Computed values

| compound | space group | system | method | remark | surface energy σ [J m-2] |
|---|---|---|---|---|---|
| BiMnS2Cl | Pnma | (010) surface, 5.7 Å slab | HSE06 | not the ground state | 0.58 |
| NiRu3Mo2 | P3m1 | (11-20) surface, 4.1 Å slab | PBEsol | - | 2.99 |
| Al4AuPdY2 | Amm2 | (010) surface, 8.7 Å slab | r²SCAN+rVV10 | - | 1.70 |
| Al5Ni2 | C2/c | (001) surface, 9.9 Å slab | PBEsol | - | 1.79 |
| CoHfGe | Pnma | (001) surface, 14.2 Å slab | PBEsol | - | 2.71 |
| Al4MgSr | P6/mmm | (10-10) surface, 16.1 Å slab | r2SCAN | - | 1.08 |
| PdNaKSe2 | Cmc2_1 | (110) surface, 10.7 Å slab | HSE06 | doubtful: it includes the strain energy of another functional's geometry | 0.82 |
| Bi2AgO3F | P2_1/m | (010) surface, 3.5 Å slab | PBEsol | - | 0.33 |
| SnPo | F-43m | (110) surface, 12.7 Å film | rVV10 | doubtful: it includes the strain energy of another functional's geometry | 0.17 |
| Zn5Au2Co | I4/mmm | (100) surface, 5.9 Å slab | HSE06 | doubtful: it includes the strain energy of another functional's geometry | 1.13 |
| Ga2Sc2La | I4/mmm | (100) surface, 4.4 Å slab | rMS-RPBEl | doubtful: it includes the strain energy of another functional's geometry | 1.10 |
| Ni2FeNb | I4/mmm | (100) surface, 3.6 Å slab | r2SCAN | doubtful: it includes the strain energy of another functional's geometry | 2.57 |